First-principles data

Formula, Case, Method, Remark, Equilibrium charge state with EF = E_VBM of GaN [e], Most stable defect charge when the Fermi energy is at the bottom of the GaN conduction band [e]
C on Ga's site with added H near the interface of Al2O3 on GaN(0001), "1.3 Å inside GaN from interface 1, Al2O3/GaN on the (0001) Ga face", HISS, one site in one model; shallow levels aren't counted; the passivant doesn't stay bonded at the defect; includes a wider rearrangement of the stack; its depth differs with its charge, 2, -2